Simulation summary

Crystal  Space group  Functional  Remark  Energy of mixing ΔE_mix (reference states: ZrC and ZrO, both in space group Fm-3m) [meV per atom]
Zr4C3O  Pm-3m  TM  doubtful: the cell and its end members may not have kept one structure  -120.9